DFT results

[DFT-LDA] cubic Ge1 Ni1 Ti1 (F-43m, No. 216), same cell size and shape as TiNiSn: total magnetic moment per atom = 0.0 μB per atom